First-principles data

Crystal	Symmetry	Case	Theory	Remark	Result
AgCoNbRu	Pmmm, orthorhombic	-	r²SCAN	-	average DOS within approximately ±0.4 eV of the Fermi level 0.553 states/eV per atom; near-E_F spin polarization -16.86 %; VRH shear modulus G 94.82 GPa; isotropic Young's modulus in the Voigt–Reuss–Hill (VRH) scheme 244.2 GPa; maximum local spin moment 1.497 Bohr magnetons; ν (Hill average) 0.288
Al2SnWO8	Cm	Sb substituting for Sn, 1 in 4	HSE	-	a 12.11 Å; unit-cell edge length b 3.787 Å; c 6.433 Å; mean distance between the dopant and its 6 nearest neighbours 1.979 Å; ΔV/V (per-atom volumes) -0.330 %
AuIrTi	-	film with its surfaces parallel to the (100) planes, ~13 Å thick, indexed on the ordered crystal's axes	vdW-DF3-opt1	-	average DOS within approximately ±0.2 eV of the Fermi level 0.843 states/eV per atom
Au₂GeSiY₂	Cm, monoclinic	-	r²SCAN	-	E_form -0.93 eV atom⁻¹
Mg3SeTe2	Cc	(010) surface, 20.0 Å film	GGA-PBEsol	-	surface energy σ 0.42 J/m²
AsAuCa	-	film with its surfaces parallel to the (112̄0) planes, ~11 Å thick, indexed on the ordered crystal's axes	rev-vdW-DF2	doubtful	E_vac − E_F 4.04 eV
CoMn₃	Fm3̄m, cubic	-	PBEsol+DMFT	-	calculated band gap E_g 0.00 eV
Ag₂SSe₃SiSr	P1, triclinic	neutral Se vacancy (VSe) (site 3 of 3), 32-atom supercell, referenced to the pure elements	OFR2	doubtful: it includes the strain energy of another functional's geometry	energy of formation 2.13 eV
CuRh₂W	-	film with its surfaces parallel to the (100) planes, ~8 Å thick ({110} of the parent tetragonal lattice), outermost Cu replaced by Co	HSE	-	average DOS within approximately ±0.2 eV of the Fermi level 0.372 states/eV per atom; near-E_F spin polarization 3.99 %; maximum local spin moment 2.474 Bohr magnetons
CHf₄N	Cmmm, orthorhombic	(010) surface, film thickness 3.8 Å	GGA-PBEsol	-	calculated band gap E_g 0.00 eV
InSTi₂	R3m, rhombohedral	(112̄0) surface, film thickness 8.4 Å	r²SCAN	-	E_vac − E_F 3.54 eV
V5B2P	I4/mcm	neutral P vacancy, 32-atom cell, from the pure elements	r²SCAN	-	energy of formation 6.21 eV
AuMgSr₂	P4/mmm, tetragonal	-	r2SCAN+SOC	-	average DOS within approximately ±0.2 eV of the Fermi level 0.687 states/eV per atom
TaMnGe	P-62m	(10-10) surface, 5.6 Å film	r²SCAN	doubtful	surface energy σ 2.31 J/m²
CsHgNaTe₂	C2/m, monoclinic	neutral Cs vacancy (VCs), 30-atom supercell, referenced to the pure elements	r2SCAN+D4	doubtful: it includes the strain energy of another functional's geometry	energy of formation 3.76 eV
Y5Pd4In	P4/mmm	(101) surface, 13.7 Å film	r²SCAN	-	surface energy σ 1.41 J/m²